We ran r2SCAN+rVV10 on an inhibitor layer of butanal (bound by butanal + H* → C4H9O*) on β-Si3N4(0001) with 6.0 OH/nm² and 6.0 NH/nm² (A = 1.50 nm², θ = 0.7 molecules nm⁻²) (remark: the slab has a lower form; this layer may not form) and found that its mean length of the C-O bonds to the surface is 1.43 Å, its mean Bader charge of a molecule's largest adsorbed fragment is 0.61 e and its change in the cell's dipole moment from the uninhibited surface (positive if its positive end points outward) is 0.35 e Å.

When an O atom (bonded to 2 In and 1 Ga; 2.49 Å from the defect) at an O vacancy (charge +2; the missing O was bonded to 2 In and 2 Zn; nearest metals In at 2.2 Å, In at 2.4 Å, Zn at 2.7 Å, Zn at 2.9 Å and Zn at 3.1 Å) in non-crystalline InGaZnO4 formed by cooling at 270 kelvin per picosecond is calculated with DFT (r2SCAN) (remark: such values missed their lab check; a learned potential made the glass), the quadrupole coupling C_Q of ¹⁷O is 4.43 MHz and the field-gradient asymmetry η is 0.66.

When (cyclopentadienyl)tris(dimethylamido)hafnium adsorbed on a full inhibitor layer of butanal (bound by butanal → C4H7O* + ½ H2; 4.0 per nm²), less one molecule per cell, on bare tungsten(110) (in-plane cell area 1.48 nm²) is calculated with transition-state theory on rev-vdW-DF2//r2SCAN+rVV10 (remark: not checked against measurements; with estimated vibrations), the Arrhenius activation energy of molecular desorption (250 °C) is 0.70 eV, the log10 of the rate constant of molecular desorption in s⁻¹ (150 °C) is 10.7 and the log10 of the rate constant of molecular desorption in s⁻¹ (250 °C) is 12.3.

When Pb substituting for W (Pb_W) in 2H-tungsten disulfide is calculated with r2SCAN+rVV10 with HSE06 band edges (remark: a lower state may be missing), the highest stable charge is 0.00 e.

We ran r2SCAN ΔSCF on an As-vacancy complex (As_C–V_C) in cubic diamond (carbon) (charge -1, atom: As with 6 C at 1.99 Å, part of the defect) (remark: such values missed their lab check) and found that its core-level As 3d binding-energy shift (relative to As on C's site at charge +1) is -3.18 eV, its initial-state part of the As 3d shift (relative to As on C's site at charge +1) is -2.79 eV and its final-state (screening) part of the As 3d shift (relative to As on C's site at charge +1) is -0.39 eV.

When dissociative electron attachment to gas-phase FeO(OH) yielding Fe(OH)⁻ + O is calculated with CCSD(T)//ωB97X-D3(BJ) (remark: not checked against measurements; some of this molecule's thresholds have a large triples correction; a ground state's spin is unsure), the thermochemical threshold energy at 0 K is 3.50 eV.

We ran rev-vdW-DF2//r2SCAN+rVV10 on the etch step (*Ge)2(*GeH)Ge(OH) + HF(g) + H2O(g) → (*Ge)2(*GeH)GeF + H2O(g) + H2O(g) (HF replacing OH, with H2O as the proton's relay) on Ge(100)-(2×1), with one OH and one H on each dimer, and every OH on the same side of the row (at a site where one Ge atom starts bonded to O at 1.80, Ge at 2.44, Ge at 2.45, Ge at 2.51 Å, 1.28 nm² cell) (remark: r2SCAN+rVV10 missed its lab check on barriers) and found that its activation barrier (from the adsorbed state) is 0.45 eV, its transition-state energy (relative to the separated reactants) is -0.90 eV, its reverse barrier (from the adsorbed products) is 0.21 eV and its overall barrier (largest rise from any state to a later one, desorption included) is 1.07 eV.

We ran HSE06 on r2SCAN+rVV10 geometries on the polar Pca2₁ phase of HfO2 with 3.12 cat.% Ba and compensating vacancies on 1.56% of O sites ((001) thin film, in-plane biaxial strain +1%, one Hf31BaO63 quasirandom supercell, homogeneous ferroelectric switching with the path passing through the tetragonal polymorph) (remark: the tetragonal structure is no minimum here, so the path may pass by others) and found that its calculated band gap (at the transition state) is 5.7 eV.

When an ordered monolayer of the phosphonic acid C11H25O3P (R-PO(OH)2 → RPO3H* + ½ H2, R = undecyl) on bare Cu(111) is calculated with BEEF-vdW on rev-vdW-DF2 geometries (remark: this kind of calculation missed its lab check), the packing density with the lowest energy per molecule (out of 3.64, 4.55 and 5.21) is 3.64 molecules/nm².

We ran DFT (r2SCAN) on interstitial C at the coincidence interface of C54 TiSi2(001) with Ta-terminated WC-type TaN(0001) (1.38 nm² per solute atom, 7:19 coincidence of surface unit cells, 4.2° in-plane rotation, strain in TaN of -1.2% and -1.8%, a-axis shortest and c-axis longest) (remark: this method missed its lab check; an idealized interface, with no sites tried inside the TaN; the host has moments that may be an artifact; the conductor would break within itself first) and found that its Rice-Wang change in the work of separation per solute atom (negative if embrittling) (solute on the TiSi2 fracture surface) is -0.25 eV and its change in the work of separation per area (solute on the TiSi2 fracture surface) is -0.03 J/m².

We ran HSE06-D3//r2SCAN+rVV10 on AlMe3 adsorbed on bare monoclinic HfO2(-111) (undissociated, 0.76 molecules/nm²) (remark: not checked against measurements) and found that its adsorption energy (against half a free Al2Me6 molecule) is -1.97 eV.

We ran ωB97M-V//ωB97X-D3(BJ) on the gas-phase DEA channel AlH(CH=CH2) + e⁻ → C2H3⁻ + AlH (remark: not checked against measurements) and found that its thermochemical threshold energy at 0 K is 1.49 eV.

We ran DFT (r2SCAN) on an O atom (bonded to 2 In and 1 Ga; 3.99 Å from the defect) at an O vacancy (charge +2; the missing O was bonded to 1 In and 3 Ga; nearest metals In at 2.0 Å, Ga at 2.2 Å, Ga at 2.4 Å, Ga at 2.8 Å and Ga at 3.3 Å) in a-InGaO (In:Ga = 1:5) (remark: not checked against measurements; a learned potential made the glass; includes a lasting rearrangement of the glass; without the cell's charged background, about 0.2 eV higher per unit of positive charge; with the core hole its sign may differ) and found that its initial-state O 1s binding-energy shift (relative to its element's mean in the defect-free film) is 0.00 eV and its initial-state O 1s binding-energy shift (relative to the same atom without the defect) is 0.31 eV.

When the band of the symmetric C-H stretch of CH2 bonded to two C (one mode per cell) at the reacting site after the step O-H* + Ru(EtCp)(dmpd) → O-Ru(EtCp)* + Hdmpd (dmpd = 2,4-dimethylpentadienyl) on α-cristobalite SiO2(101) surface with 4.9 single silanol groups per nm² (1.6 nm² per periodic cell) is calculated with r2SCAN+rVV10 (remark: such values missed their lab check in r2SCAN+rVV10; the product may have lower forms), the harmonic wavenumber is 2983 cm-1, the anharmonic wavenumber (Morse estimate) is 2850 cm-1 and the harmonic wavenumber with D in place of H is 2173 cm-1.

When the gas-phase dissociative electron attachment e⁻ + IrMeF → IrF⁻ + CH3 is calculated with ωB97M-V//ωB97X-D3(BJ) (remark: not checked against measurements; a ground state's spin is unsure), the thermochemical threshold energy at 0 K is 1.14 eV.

When As on Al's site in alpha-AlF3 [R-3c] is calculated with DFT (r2SCAN), the distance from the As atom to its nearest neighbour, F (charge -2) is 1.85 Å, the displacement of the As atom from the lattice site (charge -2) is 0.95 Å, the distance from the As atom to its nearest neighbour, F (charge -3) is 1.89 Å and the displacement of the As atom from the lattice site (charge -3) is 1.27 Å.

We ran PBE0-D3(BJ)//ωB97X-D3(BJ) on the product complex of the gas-phase protolysis CoCp2 + N2H4 → Co(NH2NH)Cp + CpH (spin doublet) (remark: not checked against measurements) and found that its enthalpy at 298 K relative to the separated reactants is 72.5 kJ/mol.

When gaseous ZnCl2(OH2) (name: aquadichlorozinc) is calculated with ωB97M-V//ωB97X-D3(BJ) (remark: not checked against measurements), the vertical ionization energy is 11.03 eV, the adiabatic ionization energy is 10.40 eV, the vertical electron affinity is 0.03 eV, the adiabatic electron affinity (the anion is in loosely held pieces) is 1.00 eV and the anion vertical detachment energy (the anion is in loosely held pieces) is 2.82 eV.

We ran PBEsol ΔSCF on r2SCAN+rVV10 geometries on a C atom (in C6H18HfN3; bonded to 3 H and N; one of 6 alike) of the adsorbed product of the step Hf(NMe2)4 → Hf(NMe2)3* + NMe2* on Ru(0001), with a quarter layer of O in hcp hollows (2×2) (coverage 0.99 per nm²) (remark: not checked against measurements; the product may have lower forms) and found that its core-level C 1s binding-energy shift (relative to C bonded to 3 H and N in gaseous Hf(NMe2)4, after adding the adsorbate-free surface's work function) is -0.52 eV.

When a Ga atom (neighbours O at 1.82, 1.83, 1.85 and 1.98 Å; nearest metal In at 3.09 Å; 2.33 Å from the defect) at interstitial H (charge +1; as a hydroxyl; nearest metals Ga at 2.3 Å, Zn at 2.5 Å, In at 2.7 Å, Ga at 2.7 Å and Zn at 2.8 Å) in In-Ga-Zn oxide (amorphous, 2:1:1 metal atomic ratio) is calculated with HSE06 ΔSCF on r2SCAN geometries (remark: not checked against measurements; a learned potential made the glass; without the cell's charged background, about 0.2 eV higher per unit of positive charge), the core-level Ga 2p binding-energy shift (relative to its element's mean in the defect-free film) is 0.36 eV.

When substitutional F on one Al site 1.1 Å below the Al-terminated Al3Ti(110) surface (F does not stay on-site when relaxed) is calculated with rev-vdW-DF2 (remark: this method missed its lab check on pure metals), the substitution energy (F taken from gaseous HF minus ½ H2, Al returned to solid Al) is 0.55 eV and the segregation energy (from the like site 4.0 Å deep, negative if this site is favored) is -1.00 eV.

We ran DFT (r2SCAN) on a Ga atom (bonded to 5 O at 1.88 to 2.09 Å) in amorphous Ga2O3 (a-Ga2O3) (defect-free, melt-quenched sample 3) (remark: such values missed their lab check; a learned potential made the glass; the sign means little, as η is near 1) and found that its quadrupole coupling C_Q of ⁷¹Ga is -16.1 MHz and its field-gradient asymmetry η is 0.92.

We ran RPBE//r2SCAN+rVV10 on the reaction Hf* + 4 F* + 2 NH3(g) → HfF4(NH3)2(g) at the added Hf atom (originally bonded to 6 F) on HfF4(100) with one added HfF4 unit (1.52 nm² slab cell) (remark: not checked against measurements) and found that its overall reaction energy per atom removed is -1.36 eV.

When aniline adsorbed on Si0.5Ge0.5(100)-(2×1), with one H on each dimer atom (undissociated, 0.82 molecules/nm²) is calculated with RPA+rSE@PBEsol//r2SCAN+rVV10 (remark: not checked against measurements; one random arrangement of the alloy), the adsorption energy (negative if bound) is -0.41 eV.